Simulation summary

With DFT-r2SCAN, we obtain for the orthorhombic ClPSSeZn4(001) surface [Pmmn] an ionization energy of 5.87 eV.
With DFT-r2SCAN, we obtain for the orthorhombic Al3Co2La(100) surface [Cmcm] a surface energy of 1.48 J/m².
With DFT-r2SCAN, we obtain for tetragonal GaO6SnTa [P42nm] a Fröhlich coupling α of the electrons of 1.96, a binding of the electrons' large polaron of 161.6 meV, a mass of the electrons' large polaron of 1.012 mₑ, a Fröhlich coupling α of the holes of 2.93, a binding of the holes' large polaron of 246.6 meV and a mass of the holes' large polaron of 3.083 mₑ.
Calculations on Ni2In2Sn [P3m1] with DFT-r2SCAN yield a bulk modulus of 109 GPa.
With DFT-r2SCAN, we obtain for monoclinic HfN3V2 [C2/m] a largest atomic moment of 1.69 μB, a magnetisation of 0.01 T and a size of the spin polarisation at Fermi level of 33 %.
Calculations on rhombohedral Co3IO12Sr4 [R-3] with r²SCAN+U yield a calculated band gap of 1.04 eV.
With RPBE against the same mixture relaxed again, we obtain for rhombohedral C5Sn3Ta3V4 [R3m] (compare: mixture) an energy in RPBE above the mixture of its competing phases of 110 meV per atom.
With DFT-r2SCAN, we obtain for tetragonal B4Cr4Ga [P-4m2] a density of 6.64 g/cm³, an energy above competing phases of 56 meV/atom, a cohesive energy of 4.94 eV/atom and a states at Fermi level of 0.47 per eV per atom.